Calculated properties

[r²SCAN] amorphous InGaZnO4, Ga atom (bonded to 4 O; 3.86 Å from the defect) at interstitial H (charge -1; as H on metal; nearest metals Zn at 1.7 Å, In at 1.8 Å, Ga at 2.9 Å, Zn at 3.0 Å and In at 3.2 Å) (remark: such values missed their lab check; a learned potential made the glass; usually not the lowest form at this charge; includes a lasting rearrangement of the glass): ⁷¹Ga quadrupolar coupling constant C_Q = -19.5 MHz, quadrupolar asymmetry parameter ηQ = 0.23